Compound & Space group & Method & Remark & Mixing energy relative to Al4NPAs2 and In4NPAs2 in the Amm2 structure [meV per atom] \\
\hline
Al2In2NPAs2 & Amm2 & DFT (LDA) & doubtful: it includes the strain energy of another functional's geometry & -19.36 \\